Compound  Space group  Method  Remark  Energy of mixing from NaScAg2Cl6 and NaScCu2Cl6 in the R3 structure [meV/atom]
rhombohedral NaScCuAgCl<sub>6</sub>  No. 146  AM05  doubtful: the cell and its end members may not have kept one structure  4.495